monoclinic CuKRbAs [P2₁/m], Ba-on-Rb substitution (Ba_Rb), 1-in-8 replacement | r2SCAN | substitution energy: 0.2 eV
rhombohedral Zn₂Sc₂O₅ [R3m], Y-on-Sc substitution (Y_Sc) (5-fold site), 1-in-8 replacement | PET-OMat-S (machine-learned potential) | substitution energy: 0.9 eV
tetragonal ruthenium dioxide [P4₂/mnm], Si-on-O substitution (Si_O), 1-in-16 replacement | SevenNet-l3i5 (machine-learned potential) | substitution energy: 3.5 eV
orthorhombic strontium stannate [Imma], Ti-on-Sr substitution (Ti_Sr), 1-in-8 replacement | HSE06 | substitution energy: 3.0 eV
monoclinic HNiOCl [Cm], Pd-on-Ni substitution (Pd_Ni), 1-in-9 replacement | PBEsol | substitution energy: 1.3 eV
triclinic bismuth tantalate, Fe-on-Ta substitution (Fe_Ta) (site 1 of 2), 1-in-4 replacement | MS0 (remark: doubtful: it includes the strain energy of another functional's geometry) | substitution energy: 7.0 eV
orthorhombic Ga₄Pd₃IrCa₂ [C222], Sn-on-Ga substitution (Sn_Ga) (site 1 of 3), 1-in-12 replacement | r²SCAN+SOC (remark: doubtful: it includes the strain energy of another functional's geometry) | substitution energy: 0.3 eV
RhPt3Al4 [R3], Zn substituting for Pt, 1 in 12 | MACE-MPA-0 (machine-learned potential) | substitution energy: 1.7 eV